{"formula": "W/o-ZrO₂/W stack in short circuit ((001)-oriented Pca2_1 film, (110)-oriented metal)", "case": "8 cation planes thick, bcc W strained to fit the film, abrupt single-domain model, polarization counted from cubic fluorite, with 1/2 O added for each outermost cation at its top interface, polarized toward the top interface, at the interface that the polarization points toward", "xc": "r2SCAN+rVV10", "remark": "not checked against measurements; the film reconstructed here", "interfacial O–W contact density (O in the film, W in the electrode) [per nm²]": 20.0, "minimum d(O–W) across the interface (film O, electrode W) [Å]": 2.04, "mean interfacial bond length between film O and electrode W [Å]": 2.17, "interfacial Zr–W contact density (Zr in the film, W in the electrode) [per nm²]": 26.3, "minimum d(Zr–W) across the interface (film Zr, electrode W) [Å]": 2.90, "mean interfacial bond length between film Zr and electrode W [Å]": 3.31}
{"formula": "AlN (wurtzite), In content 8.33% and Lu content 8.33% of cation sites", "case": "cell relaxed to zero stress, single Al₄₀In₄Lu₄N₄₈ SQS, all units switched together via the layered hexagonal phase", "xc": "LDA", "remark": "not checked against measurements", "activation barrier for ferroelectric switching [meV per formula unit]": 216.2, "ΔE between final and initial polarization states, E_final − E_initial, with dopants kept on their original sites [meV per formula unit]": 4.4, "c-axis spontaneous polarization, half the polarization change on switching [μC/cm2]": 127.9}
{"formula": "NiSi₂ (nickel disilicide)", "sg": "Fm-3m", "case": "Si-site Pd", "xc": "r²SCAN", "remark": "not checked against measurements; may not be converged with the cell's size", "Pd impurity formation energy, referenced to bulk Pd and bulk Si [eV]": -1.20}
{"formula": "Q³ α-cristobalite SiO₂(101) surface (4.9 SiOH nm⁻²)", "case": "band of the torsion of OH bonded to Si (one mode per cell) at the reacting site after the step O-H* + Hf(OEt)4 → O-Hf(OEt)3* + EtOH, cell area 1.6 nm²", "xc": "r2SCAN+rVV10", "remark": "not checked against measurements; the product may have lower forms", "out-of-plane IR intensity per cell [km/mol]": 2.6}
{"formula": "SiMe3Cl adsorbed on Ge(111), with one Cl on each top Ge atom", "case": "coverage 0.80 per nm², intact", "xc": "RPBE-D3//r2SCAN+rVV10", "remark": "not checked against measurements", "adsorption energy, defined as E(adsorbate/surface) − E(surface) − E(free adsorbate) [eV]": -0.30}
{"formula": "1L CuScP₂Se₆ (CuInP₂S₆ prototype)", "case": "P up, relaxed from a polar starting geometry", "xc": "LDA", "remark": "not checked against measurements; it has no polar well", "vacuum-aligned VBM (upper-side vacuum) [eV]": -5.355, "CBM vs. vacuum (top surface) [eV]": -4.674}
{"formula": "wet-etch step in which aqueous F⁻ breaks the Si-Cl bond of Si(SiH₃)₃-Cl (a model cluster for silicon previously etched with a halogen)", "case": "2 extra explicit H2O, [etchant] = 1 M, associative pathway", "xc": "ωB97M-V/SMD//B3LYP-D4", "remark": "this method missed its lab check; rough, as its top isn't a saddle", "gas-phase electronic energy term in the Gibbs free energy barrier ΔG‡ at 25 °C [kJ/mol]": -99.5, "continuum solvation contribution to the Gibbs energy of activation at 25 °C [kJ/mol]": 67.5, "zero-point energy contribution to the Gibbs free energy of activation at 25 °C [kJ/mol]": 7.9, "thermal correction to ΔH‡ at 25 °C (ZPE not included) [kJ/mol]": 1.5, "contribution of the entropy of activation to ΔG‡ at 25 °C (−TΔS‡) [kJ/mol]": 47.8}
{"formula": "Ni₂Al₃", "sg": "P-3m1", "case": "Ag diffusion via vacancies, substitutional on the Al site, paired with V_Al", "xc": "r²SCAN", "remark": "this method missed its lab check; an upper bound", "activation energy for diffusion with a frozen-in vacancy concentration [eV]": 0.80}
{"formula": "diffusion of the pair of substitutional S and a vacancy on Si sites along the coherent interface of C54 TiSi2(001) with O-terminated α-quartz SiO2(0001)", "case": "1:1 surface cell match, 0.1° rotation, SiO₂ strained by -2.9% and -3.4%, a < b < c setting", "xc": "GGA-PBEsol", "remark": "the same calculation in r2SCAN missed its lab check; an idealized interface", "segregation energy relative to the same defect in bulk TiSi₂ (negative = favourable) [eV]": -2.76}
{"formula": "carbon dangling bond back-bonded to three silicon atoms near the interface of SiO₂ on the polar basal faces of 4H-SiC (model #3)", "case": "0.8 Å into the 4H-SiC from interface 2, the C face, (000-1), of 4H-SiC against SiO2, total charge +1, reaction: C-H + H in a bond of the channel → bare C + H2", "xc": "HISS", "remark": "one path at one site in one model; the bonds that change differ from those named; the same calculation in HSE06 missed its lab check", "activation energy of the forward reaction [eV]": 2.58, "E_a,rev [eV]": 0.18, "E_FS − E_IS [eV]": 2.40}
{"formula": "Si(111), with one OH on each top Si atom", "case": "ordered monolayer of the aminosilane C12H29NSi (O-H* + R-SiMe2(NMe2) → O-SiMe2R* + HNMe2, R = octyl), Γ = 3.13 molecules nm⁻², 2/cell", "xc": "rev-vdW-DF2", "remark": "includes a rearrangement of the surface", "n(gauche) for the tail bonds [per cell]": 0, "average number of bonds anchoring the adsorbate to the surface [per molecule]": 1, "avg. bond length, adsorbate Si to substrate O [Å]": 1.67}
{"formula": "reaction Mo(cyclo[CCHCHCHCH])* → Mo* + cyclo[CCHCHCHCH]* on Mo/N-terminated β-Mo2N(001)", "xc": "optB88-vdW//rev-vdW-DF2", "remark": "the same calculation in rev-vdW-DF2 missed its lab check; DFT didn't follow the whole path", "activation energy from the adsorbed reactant [eV]": 1.44}
{"formula": "amorphous In-Zn oxide (In:Zn = 2:1)", "case": "O atom (bonded to 4 In and 1 Zn; 3.71 Å from the defect) at interstitial H (charge -1; as a hydroxyl; nearest metals In at 2.6 Å, In at 2.8 Å, In at 2.8 Å, In at 2.8 Å and In at 3.2 Å)", "xc": "r²SCAN", "remark": "not checked against measurements; a learned potential made the glass; it may ionize in a larger cell; metals trap two of the electrons, and in HSE06 such forms are almost never as stable as charge +1; includes a lasting rearrangement of the glass; without the cell's charged background, about 0.2 eV higher per unit of positive charge; with the core hole its sign may differ", "O 1s XPS binding energy shift (initial-state approximation) referenced to the mean of all O sites in the defect-free film [eV]": -0.01, "change in the atom's initial-state O 1s binding energy on introducing the defect [eV]": -0.08}
{"formula": "β-trisilicon tetranitride", "case": "Si-B pair (Si_N–B_Si), N site, CN = 3 (Si), d_avg = 1.73 Å, M = 0 μB (q = 0), 1 μB (q = -1)", "xc": "HISS + one-dimensional multiphonon theory with HSE06 coupling", "remark": "the same atoms are lower as another defect; one charge is never the lowest (negative U); from an extrapolated curve; such values missed their lab check badly, and real capture can be far faster", "electron capture cross section by direct multiphonon emission at 300 K for the defect in charge state 0 [cm²]": 2.7e-14}
{"formula": "the reaction CH3CH2OH* → CH3CH2O* + H* on Ru(0001) precovered with 0.6 cymene per nm²", "case": "1.59 nm² cell, cymene: p-cymene", "xc": "r2SCAN+rVV10//rev-vdW-DF2", "remark": "the same calculation in rev-vdW-DF2 missed its lab check on clean surfaces' barriers; any barrier to entering the layer is left out", "transition-state energy referenced to the vapour-phase reactant [eV]": -0.36}
{"formula": "aqueous species La(H₃SiO₄)₂(H₂O)₆⁺", "case": "square antiprismatic, singlet, ligand bound by 2 O, protonated at O ×6; ligand, in any protonation state: silicate", "xc": "B3LYP-D4/C-PCM with no outer waters", "min. La–O bond length (ligand O) [Å]": 2.420, "longest La–O_lig bond length [Å]": 2.483, "shortest lanthanum–water bond length [Å]": 2.662, "maximum La–O(water) bond length [Å]": 2.707}